Calculated properties

We ran SevenNet-0 (machine-learned potential) on Ge₂Si (space group P6₃/mmc) and found that its formation energy per atom is 0.38 eV per atom. We ran r²SCAN on AgSnBi (space group Cm) (remark: doubtful: it includes the strain energy of another functional's geometry) and found that its formation energy per atom is 0.14 eV per atom. When Pt₃Fe₄ (space group R3) is calculated with r2SCAN+rVV10, the formation energy per atom is -0.21 eV per atom. When Ag2LiSbTe4 (space group I-42m) is calculated with MACE-MPA-0 (machine-learned potential), the formation energy per atom is -0.22 eV per atom. We ran PBEsol on Ta₃CoPd₂Ge₃ (space group Amm2) and found that its formation energy per atom is -0.40 eV per atom. When Zr2Br5Cl (space group Amm2) is calculated with vdW-DF3-opt2, the formation energy per atom is -1.73 eV per atom. We ran MACE-MPA-0 (machine-learned potential) on MgTiO₃ (space group R3̄) (R3̄ site ordering, fraction of unlike pairs = 62%) and found that its formation energy per atom is -3.02 eV per atom. When MgTiO3 (geikielite, R-3) is measured, the formation enthalpy is -375.8 kcal/mol. We ran RPA@r2SCAN on Cd2SnS3 (space group P-3m1) (remark: doubtful: it includes the strain energy of another functional's geometry) and found that its formation energy per atom is -0.67 eV per atom. When CuPt₃Au₃In₃ (space group P3m1) is calculated with PET-OMat-S (machine-learned potential), the formation energy per atom is -0.20 eV per atom. We ran HSE06 on RbKMg₂BiSb (space group Aem2) and found that its formation energy per atom is -0.62 eV per atom. When MgGeH₆ (space group R3̄) is calculated with HSE06 (remark: doubtful: it includes the strain energy of another functional's geometry), the formation energy per atom is 0.20 eV per atom. We ran r²SCAN on Sr₂CuSb₂O₈ (space group C2/m) and found that its formation energy per atom is -1.84 eV per atom. When Nb₂TaAl (space group P4/mmm) is calculated with RPA@r2SCAN, the formation energy per atom is -0.18 eV per atom. When SnSO3 (space group P21/m) is calculated with SevenNet-0 (machine-learned potential), the formation energy per atom is -1.24 eV per atom. We ran r²SCAN on SnGe₁₁Si₂ (space group R3m) and found that its formation energy per atom is 0.04 eV per atom. We ran HSE06 on Pd₂Cu₁₃ (space group P1̄) (remark: doubtful: it includes the strain energy of another functional's geometry) and found that its formation energy per atom is -0.06 eV per atom.